First-principles data

HSE06 hybrid DFT gives the neutral V_{N} defect (site 2 of 3) in NbTi5C3N3 (space group No. 156) (48-atom cell, from the pure elements) (remark: doubtful: it includes the strain energy of another functional's geometry) a formation energy of 1.69 eV.
DFT (PBEsol) gives a neutral Cu-on-Mg antisite in KMgCuS2 (space group P2/c) (40-atom cell, from the pure elements) (remark: doubtful: it relaxed to a cell whose proportions differ from the given one's by over 8%) a formation energy of 2.72 eV.
HSE06 hybrid DFT gives the neutral V_{Au} defect (site 2 of 4) in Au9MnMg2 (space group No. 123) (24-atom cell, from the pure elements) (remark: doubtful: it includes the strain energy of another functional's geometry) a formation energy of 0.64 eV.
HSE06 hybrid DFT predicts that the neutral V_{Pb} defect (site 3 of 3) in Pb3TeO4I2 (space group No. 5) (30-atom cell, from the pure elements) (remark: doubtful: it includes the strain energy of another functional's geometry) has a formation energy of 4.59 eV.
r2SCAN+SOC predicts that the neutral Ge_{i} defect in Sc2Ge2Te5 (space group No. 160) (36-atom cell, from the pure elements) (remark: doubtful: it includes the strain energy of another functional's geometry) has a formation energy of 1.51 eV.
r2SCAN+D4 predicts that the neutral Al_{In} defect in ordered In0.25Ga0.5Al0.25As (space group No. 25) (32-atom cell, from the pure elements) has a formation energy of -0.54 eV.
HSE06 hybrid DFT predicts that a neutral Se vacancy in Pb7S5Se2 (space group R-3m) (42-atom cell, from the pure elements) (remark: doubtful: it includes the strain energy of another functional's geometry) has a formation energy of 2.37 eV.
r2SCAN meta-GGA gives the neutral Sr_{i} defect in SrSe2 (space group No. 15) (24-atom cell, Se-rich) a formation energy of 3.54 eV.
r2SCAN meta-GGA predicts that the neutral Fe_{Sn} defect in Sn2Ga3FeSc3 (space group No. 189) (27-atom cell, from the pure elements) has a formation energy of 1.96 eV.
DFT (PBEsol) predicts that a neutral Cu interstitial in CaCu8As4 (space group I4/m) (26-atom cell, from the pure elements) (remark: doubtful: it relaxed to a cell whose proportions differ from the given one's by over 8%) has a formation energy of 0.85 eV.
DFT (PBEsol) gives the neutral Ge_{Sn} defect (next to 3 Ge and 1 Sn) in Sn2Ge5 (space group No. 2) (28-atom cell, Sn-rich) a formation energy of -0.09 eV.
DFT-LDA predicts that the neutral Y_{La} defect (site 5 of 5) in ScY3La12 (space group No. 123) (32-atom cell, from the pure elements) (remark: doubtful: it includes the strain energy of another functional's geometry) has a formation energy of 0.15 eV.
LAK gives a neutral Ir vacancy in SrMg8Ir4 (space group I4/mmm) (52-atom cell, from the pure elements) (remark: doubtful: it includes the strain energy of another functional's geometry) a formation energy of 2.12 eV.
HSE06 hybrid DFT predicts that a neutral vanadium antisite on the antimony site in VTi6Sb2 (space group No. 189) (27-atom cell, from the pure elements) (remark: doubtful: it includes the strain energy of another functional's geometry) has a formation energy of 2.57 eV.
OFR2 predicts that the neutral V_{Al} defect in Al2CuPt2 (space group No. 127) (30-atom cell, from the pure elements) (remark: doubtful: it includes the strain energy of another functional's geometry) has a formation energy of 2.31 eV.
DFT (PBEsol) predicts that a neutral Sb vacancy (site 7 of 7) in InGa5AlSb7 (space group Cm) (28-atom cell, from the pure elements) has a formation energy of 2.56 eV.
r2SCAN meta-GGA predicts that the neutral V_{Te} defect (site 5 of 5) in ordered W0.25Mo0.75Se0.75Te1.25 (space group No. 1) (24-atom cell, from the pure elements) (remark: doubtful: it includes the strain energy of another functional's geometry) has a formation energy of 2.56 eV.
OFR2 gives the neutral Al_{Ag} defect in Al2AgV (space group No. 123) (32-atom cell, from the pure elements) (remark: doubtful: it includes the strain energy of another functional's geometry) a formation energy of 0.80 eV.
SevenNet-0 (machine-learned potential) gives a neutral V vacancy (next to 1 Ti and 7 V) in TiV7 (space group R-3m) (32-atom cell, Ti-rich) a formation energy of 2.04 eV.
HSE06 hybrid DFT gives the neutral V_{Si} defect in CoLa2Si (space group No. 160) (28-atom cell, from the pure elements) (remark: doubtful: it includes the strain energy of another functional's geometry) a formation energy of 2.87 eV.
r2SCAN meta-GGA gives the neutral Ge_{i} defect in Ge7S2Se2Te3 (space group No. 8) (56-atom cell, from the pure elements) (remark: doubtful: it includes the strain energy of another functional's geometry) a formation energy of 2.36 eV.
AM05 gives the neutral V_{K} defect in KC2N2I (space group No. 12) (24-atom cell, from the pure elements) (remark: doubtful: it includes the strain energy of another functional's geometry) a formation energy of 4.98 eV.
DFT-LDA gives a neutral Zn vacancy (site 1 of 4) in Zn4S3Te (space group R3m) (32-atom cell, from the pure elements) (remark: doubtful: it includes the strain energy of another functional's geometry) a formation energy of 2.30 eV.
HSE06 hybrid DFT predicts that the neutral Pt_{Si} defect (site 1 of 3) in Pd3PtCa2Si4 (space group No. 115) (40-atom cell, from the pure elements) (remark: doubtful: it includes the strain energy of another functional's geometry) has a formation energy of -0.03 eV.
r2SCAN+D4 predicts that the neutral V_{S} defect (site 3 of 3) in ordered Hg0.375Zn0.625S0.375Se0.625 (space group No. 156) (48-atom cell, from the pure elements) has a formation energy of 1.83 eV.
DFT (PBEsol) gives a neutral Sn-on-Si antisite (site 3 of 13) in Sn3Si13 (space group Cm) (48-atom cell, Sn-rich) a formation energy of 0.18 eV.
HSE06 hybrid DFT predicts that the neutral Lu_{i} defect in LuRa2SbO6 (space group No. 225) (30-atom cell, from the pure elements) (remark: doubtful: it includes the strain energy of another functional's geometry) has a formation energy of 9.31 eV.
r2SCAN meta-GGA gives the neutral C_{i} defect in TiHf6C7 (space group No. 166) (42-atom cell, from the pure elements) a formation energy of 2.78 eV.
r2SCAN meta-GGA gives the neutral V_{O} defect in Ti5Si3O (space group No. 193) (36-atom cell, from the pure elements) a formation energy of 4.97 eV.
r2SCAN meta-GGA gives the neutral V_{Te} defect (site 2 of 2) in ordered ZnS0.6Te0.4 (space group No. 8) (30-atom cell, from the pure elements) a formation energy of 2.54 eV.
LAK predicts that the neutral V_{Se} defect (site 4 of 6) in ordered Mg0.375Cd0.625Se (space group No. 6) (32-atom cell, from the pure elements) (remark: doubtful: it includes the strain energy of another functional's geometry) has a formation energy of 3.27 eV.
vdW-DF-cx predicts that the neutral V_{Te} defect (site 2 of 2) in Cd3S2Te (space group No. 8) (36-atom cell, from the pure elements) (remark: doubtful: it includes the strain energy of another functional's geometry) has a formation energy of 2.16 eV.